Simulation summary

formula	case	method	remark	gallium-71 quadrupolar coupling C_Q [MHz]	asymmetry η_Q of the quadrupole coupling tensor
non-crystalline InGaZnO4	Ga atom (neighbours O at 1.81, 1.83, 1.89 and 1.89 Å; nearest metal In at 2.98 Å; 2.45 Å from the defect) at an O vacancy (charge +2; the missing O was bonded to 2 In and 1 Zn; nearest metals In at 2.2 Å, Ga at 2.4 Å, Zn at 2.7 Å, Ga at 3.0 Å and In at 3.0 Å)	HSE06 on r2SCAN geometries	such values missed their lab check; a learned potential made the glass	-23.7	0.38